DFT results

PBEsol ΔSCF on r²SCAN+rVV10 geometries run on aminated m-HfO2(001) surface with bridging NH2 and bridging OH coverages of 3.8 and 3.8 nm⁻², respectively, C atom (in C6H18HfN3; bonded to 3 H and N; one of 6 alike) of the adsorbed product of the step N-H* + Hf(NMe2)4 → N-Hf(NMe2)3* + HNMe2, surface concentration Γ = 0.95 nm⁻² (remark: not checked against measurements; the surface is metastable, as it has a lower form; the product may have lower forms) finished: core-level shift (CLS) of C 1s referenced to the C atom with 3 H and one N as nearest neighbors in an isolated Hf(NMe2)4 molecule = -1.27 eV
scalar-relativistic PBE0 run on an isolated pair of neutral Be and Tc atoms, lowest electronic state found, relative to the separate atoms (remark: not checked against measurements) finished: interaction potential at an internuclear distance of 1.4 Å = 3.631 eV, interaction potential at an internuclear distance of 1.5 Å = 1.682 eV, interaction potential at an internuclear distance of 1.6 Å = 0.368 eV, interaction potential at an internuclear distance of 1.8 Å = -0.943 eV, interaction potential at an internuclear distance of 2 Å = -1.221 eV
binary-encounter-Bethe (BEB) theory on Hartree-Fock orbitals with an ωB97M-V threshold run on gaseous BCl(NEt2), name: chloro(diethylamido)boron (remark: not checked against measurements) finished: total electron ionization cross section at 50 eV = 16.2 Å², total electron ionization cross section at 70 eV = 17.3 Å², total electron ionization cross section at 100 eV = 16.8 Å², total electron ionization cross section at 200 eV = 13.3 Å², total electron ionization cross section at 500 eV = 7.78 Å², total electron ionization cross section at 1000 eV = 4.71 Å²
RPBE + defect scattering theory run on Cu2Al3 (P-3m1) (remark: not checked against measurements; defects are too plentiful for the dilute model) finished: Δρ0 per at.% excess Cu, Cu_Al(1a) antisite-compensated, dilute limit = 3.66 μΩ-cm, dilute-limit residual resistivity increase per at.% of excess Al, off-stoichiometry accommodated by vacancies on the Cu sublattice = 6.07 μΩ-cm
r²SCAN+rVV10//rev-vdW-DF2 run on HCHO adsorbed on the Mo(111) surface (remark: the same calculation in rev-vdW-DF2 missed its lab check) finished: binding energy to the surface (negative if bound) = -2.46 eV, formation energy referenced to gas-phase CH4, H2O and H2 = 0.15 eV
LAK run on hexagonal Zr5SiSb3 (P63/mcm), r2SCAN-relaxed structure finished: average Fermi velocity = 3.99 ×10⁵ m/s
r²SCAN+rVV10 run on monoclinic (P21/c) ZrO2 with Sc on 6.25% of the cation sites and compensating vacancies on 1.56% of the O sites, clamped to the polar phase's (111) plane at +2% biaxial strain, in its own lowest orientation, one quasi-random Zr30Sc2O63 cell finished: effective coordination number around Sc = 6.2, average bond length of Sc = 2.130 Å, effective coordination number around Zr = 6.6, average bond length of Zr = 2.138 Å, effective coordination number around O = 3.4, average bond length of O = 2.135 Å
r2SCAN run on Ni_i in amorphous Al2O3, net charge 0, mean of per-cell minimum-energy sites (remark: a learned potential made the glass) finished: QB(Ni) = -0.03 e, total magnetisation = 0 μ_B